With RPBE on rescaled r2SCAN geometries, we obtain for F trapped at a vacancy of Si in TiSi2 in Cmcm (the lowest of the inequivalent Si sites, F next to 3 Ti and 3 Si) (remark: not checked against measurements) an E$_b$ of interstitial F to the vacancy (no ZPE, E$_b$ > 0 for attraction) of 2.27 eV and an E$_b$(F–vacancy) for interstitial F (positive = bound, incl. r²SCAN ZPE) of 2.29 eV. With r2SCAN+rVV10 on rescaled r2SCAN geometries, we obtain for F trapped at a vacancy of Ni in Ni2Si in Pnma (the lowest of the inequivalent Ni sites, F next to 1 Si) (remark: not checked against measurements) an E$_b$ of interstitial F to the vacancy (no ZPE, E$_b$ > 0 for attraction) of 2.01 eV and an E$_b$(F–vacancy) for interstitial F (positive = bound, incl. r²SCAN ZPE) of 2.01 eV. With r2SCAN+rVV10 on rescaled r2SCAN geometries, we obtain for F bound to a monovacancy in wolfram in Im$\bar{3}$m (nearest neighbors of F: 5 W) (remark: not checked against measurements) an E$_b$ of interstitial F to the vacancy (no ZPE, E$_b$ > 0 for attraction) of 4.30 eV and an E$_b$(F–vacancy) for interstitial F (positive = bound, incl. r²SCAN ZPE) of 4.36 eV. With PBEsol on rescaled r2SCAN geometries, we obtain for one F atom captured by the Ta monovacancy in tantalum(IV) carbide in Fm$\bar{3}$m (5 Ta and 7 C around the F atom, C of the host moved out of lattice position) (remark: not checked against measurements) an E$_b$ of interstitial F to the vacancy (no ZPE, E$_b$ > 0 for attraction) of 3.52 eV and an E$_b$(F–vacancy) for interstitial F (positive = bound, incl. r²SCAN ZPE) of 3.53 eV. Calculations on F trapped at a vacancy of Ni in Ni3Si in Pm-3m (F next to 1 Si and 2 Ni) with PBEsol on rescaled r2SCAN geometries (remark: not checked against measurements) yield an E$_b$ of interstitial F to the vacancy (no ZPE, E$_b$ > 0 for attraction) of 2.36 eV and an E$_b$(F–vacancy) for interstitial F (positive = bound, incl. r²SCAN ZPE) of 2.39 eV. With RPBE on rescaled r2SCAN geometries, we obtain for one F atom captured by the N monovacancy in tantalum(III) nitride in P$\bar{6}$m2 (F coordinated by 6 Ta and 8 N) (remark: not checked against measurements) an E$_b$ of interstitial F to the vacancy (no ZPE, E$_b$ > 0 for attraction) of 3.02 eV and an E$_b$(F–vacancy) for interstitial F (positive = bound, incl. r²SCAN ZPE) of 3.08 eV. Calculations on one F atom captured by the Ni monovacancy in trinickel aluminide in Pm$\bar{3}$m (F coordinated by 1 Al and 2 Ni) with r²SCAN (remark: not checked against measurements; run without spin, though r2SCAN would give the crystal moments) yield an E$_b$ of interstitial F to the vacancy (no ZPE, E$_b$ > 0 for attraction) of 2.43 eV and an E$_{bind}$(F_i–vacancy) incl. ZPE (attraction positive) of 2.47 eV. With r²SCAN, we obtain for F trapped at a vacancy of N in TiAlN2 in I41/amd (F next to 3 Al and 3 Ti) (remark: not checked against measurements) an E$_b$ of interstitial F to the vacancy (no ZPE, E$_b$ > 0 for attraction) of 5.84 eV and an E$_{bind}$(F_i–vacancy) incl. ZPE (attraction positive) of 5.86 eV.